DFT results

gaseous SiMe2(NEt2), name: (diethylamido)dimethylsilicon / ωB97M-V//ωB97X-D3(BJ) / root-mean-square radius of the orbital emptied by vertical ionization 1.9 Å
gaseous SnH(CF3), name: hydrido(trifluoromethyl)tin / ωB97M-V//ωB97X-D3(BJ) / root-mean-square radius of the orbital emptied by vertical ionization 1.9 Å
gaseous RuF(CO)4, name: tetracarbonylfluororuthenium / ωB97M-V//ωB97X-D3(BJ) / root-mean-square radius of the orbital emptied by vertical ionization 1.7 Å
gaseous Zr(CF3)(OMe)3, name: trimethoxo(trifluoromethyl)zirconium / ωB97M-V//ωB97X-D3(BJ) / root-mean-square radius of the orbital emptied by vertical ionization 1.7 Å
gaseous Ga(CF3), name: (trifluoromethyl)gallium / ωB97M-V//ωB97X-D3(BJ) / root-mean-square radius of the orbital emptied by vertical ionization 1.9 Å
gaseous Al(SiMe3)Cl, name: chloro(trimethylsilyl)aluminium / ωB97M-V//ωB97X-D3(BJ) / root-mean-square radius of the orbital emptied by vertical ionization 2.1 Å
gaseous B(SiH3)Cl2, name: dichloro(silyl)borane / ωB97M-V//ωB97X-D3(BJ) / root-mean-square radius of the orbital emptied by vertical ionization 2.0 Å
gaseous Si(NMe2)2(NEtMe), name: bis(dimethylamido)(ethylmethylamido)silicon / ωB97M-V//ωB97X-D3(BJ) / root-mean-square radius of the orbital emptied by vertical ionization 1.9 Å
gaseous ZrCl4(PMe3), name: tetrachloro(trimethylphosphine)zirconium / ωB97M-V//ωB97X-D3(BJ) / root-mean-square radius of the orbital emptied by vertical ionization 2.4 Å
gaseous SiH3(CF3), name: (trifluoromethyl)silane / ωB97M-V//ωB97X-D3(BJ) / root-mean-square radius of the orbital emptied by vertical ionization 1.6 Å